When the (11-20)-oriented 180° domain wall in InN with the wurtzite structure (armchair IDB) is calculated with r2SCAN+rVV10 (remark: one structure has almost no gap), the average indium bond length within a domain is 2.158 Å, the avg. In bond length, DW region is 2.154 Å and the average bond distance around In in the transition state of domain-wall migration is 2.148 Å.
When the 8-formula-unit anatase TiO2 cell containing 1 In_Ti and 1 Cl_O (most stable of the configurations tested, unstressed, P1 space group) is calculated with r2SCAN+rVV10 (remark: not checked against measurements; functionals give different forms of the anatase cell), the avg. bond distance for In is 2.084 Å, the effective coordination number of In is 4.3, the avg. bond distance for Ti is 1.906 Å and the effective coordination number of Ti is 4.9.